We ran LDA on VTi3C3N(11-20) surface (#160) (film thickness 4.5 Å) (remark: doubtful: it includes the strain energy of another functional's geometry) and found that its surface energy is 4.00 J/m².
We ran r2SCAN on the (100) surface of ScPd7Ge2 (I4/mmm) (4.0 Å film) (remark: doubtful) and found that its density of states within about 0.2 eV of the Fermi level is 0.411 states/eV per atom.
We ran r2SCAN on a Sn_Ga center (14-fold site) in YPd4Ga8 (#139) (x_Sn = 12.5%) and found that its density of states within about 0.4 eV of the Fermi level is 0.320 states/eV per atom.
When orthorhombic Cu2GeSe3 (Imm2) is calculated with optB86b-vdW, the density of states within about 0.4 eV of the Fermi level is 0.201 states/eV per atom.
We ran r2SCAN on TaNb3Ga2 (Amm2) and found that its formation energy is -0.22 eV per atom.
When Mg5CuNi2O8 (#123) is calculated with MS1 (remark: doubtful), the density of states within about 0.4 eV of the Fermi level is 0.067 states/eV per atom, the spin polarisation near the Fermi level is 76.90 % and the largest spin moment on one atom is 1.705 μB.
We ran r2SCAN on the (110) surface of La4As2TeS (Imma) (9.2 Å film) (remark: doubtful) and found that its density of states within about 0.2 eV of the Fermi level is 0.356 states/eV per atom.
When Ga substituting for Cd (site 5 of 6) in Cd2SSe (Pmm2) (1 in 16) is calculated with r²SCAN-L, the calculated widest gap near the Fermi level is 0.799 eV and the calculated gap between filled and empty levels is 0.000 eV.
We ran HSE06 on a Mn_Ni center in 2H-barium nickelate (#194) (1 in every 12 substituted) and found that its calculated widest gap near the Fermi level is 3.130 eV, its calculated gap between filled and empty levels is 3.130 eV, its net spin moment of the cell is 3 μB and its largest spin moment on one atom is 2.887 μB.
We ran PBEsol on HfTi2N(100) surface (#65) (film thickness 9.1 Å) and found that its work function is 4.23 eV.
We ran HSE06 on Be12Fe (#139) and found that its density of states within about 0.4 eV of the Fermi level is 0.123 states/eV per atom.
We ran r2SCAN on Ba2GeO2Te2 (P21/m) and found that its mean electron effective mass is 0.24 electron masses.
When Ga substituting for C in MgSnC2O6 (R-3) (1 in 14) is calculated with r2SCAN, the lattice constant a is 4.909 Å, the lattice constant c is 16.58 Å, the mean distance from the doped site to its 3 nearest neighbours is 1.885 Å and the change in volume per atom is 1.155 %.
When a neutral V_In center (site 1 of 2) in In2Ga3PSb4 (#8) (supercell of 30 atoms) is calculated with vdW-DF-cx (remark: doubtful), the net spin moment of the cell is 0.334 μB and the largest spin moment on one atom is 0.038 μB.
When a neutral N_i center in chromium dinitride (CrN2) (#187) (supercell of 36 atoms) is calculated with LDA (remark: doubtful: the moment doesn't fit the electron count, so bands are partly filled on this k-mesh), the net spin moment of the cell is 0.849 μB and the largest spin moment on one atom is 0.215 μB.
We ran PBEsol on a Co_Pd center in V2Pd (#227) (1 in every 8 substituted) (remark: doubtful) and found that its net spin moment of the cell is 1.538 μB.